Simulation summary

cubic Mg13In4Al12 (space group I-43m); r²SCAN; volume: 20 Å3/atom
trigonal Ti3Ga2N2 (space group P-3m1), ISPIN = 1; r²SCAN; ΔE_f: -1.3 eV per atom
AgMg23Cd7InO32 (space group Cm); r²SCANh; volume: 13 Å3/atom
rhombohedral MgZn4Al10O20 (space group R3m); r²SCAN; calculated E_gap: 2.4 eV
tetragonal IrIn3 (space group P4_2/mnm), (111) facet; r²SCAN; E_ads(H) from r2SCAN: -0.52 eV; E_ads(S) from r2SCAN: -1.11 eV; r2SCAN adsorption energy of H relative to that of S: 0.59 eV
orthorhombic Mg6GeO8 (space group Cmmm), (401) facet; r²SCAN; specific surface energy: 1.2 J m⁻²
cubic Pt9Ge2As6 (space group Fm-3m), (110) facet; r²SCAN+rVV10; vacuum work function: 4.8 eV
NbGaGe (space group Cmcm); r²SCAN; energy relative to competing phases: 16 meV atom⁻¹
cubic NbMnCo2 (space group Fm-3m); r²SCAN; D_calc: 8.32 g cm⁻³; energy relative to competing phases: -70 meV atom⁻¹; atomisation energy per atom: 4.99 eV per atom; electronic DOS g(E_F): 0.48 per eV per atom
tetragonal Be2SnSiAs4 (space group I-4); r²SCAN+rVV10; volume: 20 Å3/atom
PdInSb (space group P4/nmm); r²SCAN; ΔE_f: -0.4 eV per atom
orthorhombic TiSi2P2SeS (space group Pnma); r²SCAN; bulk modulus K: 31 GPa
stannite Ag2CdGeSe4 (space group I-42m), (001) surface; GGA-PBEsol; ionisation energy: 5.1 eV
rhombohedral ScWC2 (space group R-3m), (10-14) facet, slab: large; r²SCAN; E_ads(H) from r2SCAN: -0.52 eV
monoclinic La2ScZrN4 (space group P2/m); r²SCAN, for its lowest face; γ_s: 0.85 J m⁻²; work function Φ: 1.81 eV
orthorhombic Ni2GaSb (space group Cmcm); r²SCAN; volume: 15 Å3/atom
Y11GaW12O48 (space group Cm); r²SCAN+U; ΔE_f: -2.8 eV per atom
Co3Ir (space group P2/m); r²SCAN; bulk modulus K: 225 GPa
orthorhombic CsZr8W60Bi8 (space group Cmmm); r²SCAN+rVV10; elongation of the Wulff shape: 1.01; equilibrium crystal shape (ECS) flatness: 8.26; surface area fraction of the dominant form on the equilibrium crystal shape: 81 %; average surface energy γ_avg of the Wulff particle: 0.80 J m⁻²
monoclinic AgAl2O4 (space group P2_1/m); GGA-PBEsol; bulk modulus K: 119 GPa
tetragonal BaPd4AlSi2 (space group P4/mmm), (001) facet; r²SCAN; vacuum work function: 1.5 eV
scheelite-type PbMoO4, (213) facet; r²SCAN+U; specific surface energy: 0.3 J m⁻²
monoclinic YCu2ScTeSe3 (space group Pm); HSE; magnetization M: 0.0 μB/atom
PbSnTe2 (space group R-3m); r²SCAN+rVV10; ΔE_f: -0.4 eV per atom